{"formula": "KBiHf2O6", "sg": "Pmm2", "case": "+3% strain along [010], no Poisson relaxation", "xc": "DFT (PBE)", "remark": "doubtful", "hole effective mass (harmonic mean over directions) [mₑ]": 1.833}
{"formula": "Li6ZnCl8", "sg": "Fm-3m", "xc": "DFT (PBE)", "remark": "doubtful", "hole effective mass (harmonic mean over directions) [mₑ]": 1.642}
{"formula": "Mg2SnSiAs4", "sg": "C2", "xc": "DFT (PBEsol)", "hole effective mass (harmonic mean over directions) [mₑ]": 0.172}
{"formula": "Ca2TeSeO6", "sg": "Pm", "xc": "DFT (PBEsol)", "remark": "doubtful", "hole effective mass (harmonic mean over directions) [mₑ]": 0.550}
{"formula": "NaLiI6O16", "sg": "P-4", "case": "at 2.5 GPa", "xc": "DFT (PBE)", "remark": "doubtful", "hole effective mass (harmonic mean over directions) [mₑ]": 1.792}
{"formula": "cubic perovskite CaSnO3", "sg": "Pm-3m", "case": "at 1.5 GPa", "xc": "r2SCAN meta-GGA", "remark": "doubtful", "hole effective mass (harmonic mean over directions) [mₑ]": 1.029}
{"formula": "cubic PbTiO3", "sg": "Pm-3m", "xc": "DFT (PBE)", "hole effective mass (harmonic mean over directions) [mₑ]": 0.449}
{"formula": "BiSb3S6", "sg": "R3m", "case": "lattice fixed to that of BiSb3Se6", "xc": "PBE+D3(BJ)", "hole effective mass (harmonic mean over directions) [mₑ]": 0.743}
{"formula": "natroxalate (NaCO2)", "case": "-1% uniaxial deformation along [010]", "xc": "DFT (PBEsol)", "remark": "doubtful", "hole effective mass (harmonic mean over directions) [mₑ]": 5.655}
{"formula": "Pb3SSeTe", "sg": "I4mm", "xc": "DFT-LDA", "remark": "doubtful: the gap is so narrow that the bands may be inverted", "hole effective mass (harmonic mean over directions) [mₑ]": 0.130}
{"formula": "Pb3ZrO5", "sg": "I4/mcm", "xc": "RPBE+U", "hole effective mass (harmonic mean over directions) [mₑ]": 0.516}
{"formula": "SrZnPF", "sg": "P4/nmm", "xc": "TPSS", "hole effective mass (harmonic mean over directions) [mₑ]": 0.451}
{"formula": "ScPb2NbO6", "sg": "Amm2", "case": "-0.5% (001) biaxial strain", "xc": "r2SCAN meta-GGA", "hole effective mass (harmonic mean over directions) [mₑ]": 0.613, "E(ε) − E(0) [meV per atom]": 0.679, "avg. in-plane stress (+ = tension) [GPa]": -1.307}
{"formula": "HfZr3O8", "sg": "I-42m", "case": "at 3 GPa", "xc": "r2SCAN meta-GGA", "remark": "doubtful", "hole effective mass (harmonic mean over directions) [mₑ]": 1.564}
{"formula": "HfZrO4", "sg": "P21/m", "xc": "DFT (PBE)", "remark": "doubtful", "hole effective mass (harmonic mean over directions) [mₑ]": 1.191}
{"formula": "LiSbTe2", "sg": "R-3m", "xc": "r2SCAN meta-GGA", "hole effective mass (harmonic mean over directions) [mₑ]": 0.549}
{"formula": "B3SbAs2", "sg": "Imm2", "xc": "WC", "hole effective mass (harmonic mean over directions) [mₑ]": 0.230}
{"formula": "Ca3S2Se", "sg": "P-6m2", "xc": "SCAN", "hole effective mass (harmonic mean over directions) [mₑ]": 0.744}
{"formula": "zinc-blende SiGe", "case": "+1% uniaxial deformation along [111]", "xc": "DFT-LDA", "hole effective mass (harmonic mean over directions) [mₑ]": 0.133, "E(ε) − E(0) [meV per atom]": 1.113, "uniaxial stress (+ tensile, − compressive) [GPa]": 1.731}
{"formula": "NaAuO2", "sg": "P-1", "case": "on the lattice of NaMnO2", "xc": "DFT (PBE)", "hole effective mass (harmonic mean over directions) [mₑ]": 2.177}
{"formula": "CdMgSTe", "sg": "R3m", "xc": "TPSS", "hole effective mass (harmonic mean over directions) [mₑ]": 0.288}
{"formula": "CrOBr", "case": "sheet, lattice fixed to that of CrOCl", "xc": "DFT (PBEsol)", "hole effective mass (harmonic mean over directions) [mₑ]": 0.578, "largest local magnetic moment (spin contribution) [μB]": 2.365}
{"formula": "NaLiS2", "sg": "P63/mmc", "xc": "DFT-LDA", "hole effective mass (harmonic mean over directions) [mₑ]": 0.654, "elastic tensor component C11 [GPa]": 62.24, "elastic tensor component C12 [GPa]": 32.11, "elastic tensor component C13 [GPa]": 18.78, "elastic tensor component C33 [GPa]": 71.12}
{"formula": "TlAsF6", "sg": "R-3", "xc": "DFT (PBEsol)", "hole effective mass (harmonic mean over directions) [mₑ]": 2.685}